Simulation summary

Co<sub>2</sub>TiSc (space group P4/mmm, no. 123), Nb<sub>Sc</sub> defect, 1 out of 8
functional: PET-OMat-S (machine-learned potential)
substitutional energy: 0.82 eV

GaZn<sub>4</sub>Ca<sub>5</sub> (space group P4/mmm, no. 123), (101) face, thickness t = 10.6 Å
functional: r2SCAN+SOC
work function: 3.07 eV

CuMgBaAs<sub>2</sub> (space group I-4m2, no. 119), (100) face, thickness t = 8.4 Å
functional: HSE06
calculated band-gap energy: 0.00 eV

Al<sub>3</sub>PtCa<sub>2</sub> (space group P6<sub>3</sub>/mmc, no. 194)
functional: r2SCAN+SOC
average DOS within approximately ±0.4 eV of the Fermi level: 0.327 states/eV per atom

Pd<sub>6</sub>Ba<sub>2</sub>BSb (space group C2/m, no. 12), neutral V<sub>Pd</sub> defect, 30-site supercell
functional: PBEsol
average DOS within approximately ±0.4 eV of the Fermi level: 0.491 states/eV per atom

Ir3RhIn4 (space group I4/mmm), (100) surface, 6.9 Å film
functional: HSE06
average DOS within approximately ±0.2 eV of the Fermi level: 0.400 states/eV per atom

MoWNbS<sub>6</sub> (space group P3m1, no. 156), vanadium replacing niobium, 1 out of 4
functional: rVV10
substitutional energy: 0.43 eV

Ga<sub>2</sub>GeO<sub>5</sub> (space group Pnnm, no. 58), Cd<sub>Ga</sub> defect (6-fold site), 1 out of 8
functional: HSE06
remark: doubtful: it includes the strain energy of another functional's geometry
substitutional energy: 4.72 eV

rutile MoO2 (space group P42/mnm), (110) surface, 10.4 Å film
functional: r2SCAN
mean nearest-neighbor separation: 1.939 angstrom
slab thickness d between the centres of the outermost atoms: 9.906 angstrom
shortest nearest-neighbor distance: 1.826 angstrom

Al<sub>2</sub>ScSi<sub>2</sub> (space group P-3m1, no. 164), (0001) face, thickness t = 6.2 Å
functional: HSE06
work function: 4.22 eV

Al<sub>12</sub>W<sub>3</sub>Ta (space group Immm, no. 71)
functional: vdW-DF3-opt1
remark: doubtful: it includes the strain energy of another functional's geometry
enthalpy of formation: -0.15 eV atom⁻¹

TiRuCoGe (space group F-43m), (110) surface, 6.3 Å film
functional: PBEsol
work function: 4.49 eV